Relaxed structures from a DFT study of the gas-phase oxidative addition MoBr4 + CH4 → MoH(CH3)Br4

They can include metastable forms and fragments. Learned potentials proposed many of the starting structures.

A free molecule (4 Br, 1 C, 4 H and 1 Mo atoms, singlet), relaxed in ωB97X-D3(BJ):
10
pbc="F F F"
Mo -0.047 -0.551 -0.633
Br 2.282 -0.977 -0.253
Br -0.895 -2.706 -0.259
Br -1.753 1.191 -1.148
Br 0.232 -0.426 -3.025
C 0.274 0.797 1.021
H -0.598 1.361 1.365
H 0.689 0.178 1.83
H 1.053 1.49 0.666
H -1.235 -0.356 0.435
